Simulation summary

With r2SCAN, we obtain for BaSr3Ti4O12 in I4mm a band edge's slope at 300 K (valence edge at a fixed lattice) of 0.06 meV/K, a band edge's zero point shift (valence edge at a fixed lattice) of 224 meV and a band edge's shift at 300 K (valence edge at a fixed lattice) of 219 meV.
Calculations on BaCuScS₃ in Cmcm with r2SCAN yield a band edge's slope at 300 K (conduction edge at a fixed lattice) of -0.14 meV/K, a band edge's zero point shift (conduction edge at a fixed lattice) of -56 meV and a band edge's shift at 300 K (conduction edge at a fixed lattice) of -80 meV.